According to optB88-vdW//rev-vdW-DF2, CH2NH2 on (131)-oriented C54 TiSi2 with a mixed Si/Ti terminating layer (crystal axes chosen so that a < b < c) (remark: the same calculation in rev-vdW-DF2 missed its lab check) has a formation energy relative to CH4(g), NH3(g) and H2(g) of -0.01 eV.
According to rev-vdW-DF2, atomic Al adsorbed on Al/Ni-terminated NiAl(110) precovered with 6.4 O per nm² (cell cross-section 0.94 nm^2) (remark: this method missed its lab check on clean surfaces; the search may have missed a lower arrangement of the layer) has an E_f vs. bulk Al of -0.52 eV and a coverage-induced change in adsorption energy from the clean surface (positive if weaker) of -0.70 eV.
According to HISS, O_i in a-In-Ga-Zn-O (In:Ga:Zn = 5:1:6) (at a site where it rests at charge 0 as a peroxide ion, with O bonded to In at 2.20 Å, In at 2.28 Å, In at 2.55 Å, and O bonded to In at 2.23 Å, In at 2.28 Å, Zn at 2.40 Å, Fermi level at the conduction band minimum, against ½O2) (remark: a learned potential made the glass; not checked against measurements, and a related check on crystals missed; one site in one model; includes a lasting rearrangement of the glass) has a formation energy of the defect in the -2 charge state of -1.71 eV.
At the r2SCAN level, a peroxo species hosting self-trapped holes (charge state +2) in amorphous InGaZnO4 from a 3 K/ps quench (localized within a few Å of an O site at the valence band maximum, originally coordinated by one Ga (1.80 Å) and two Zn (1.91, 1.98 Å), Fermi level at the CBM, referenced to the defect-free film) (remark: a learned potential made the glass; not checked against measurements, and a related check on crystals missed; one site in one model; the holes would rather be in the valence band) shows a formation energy of the defect in the +2 charge state of 3.39 eV.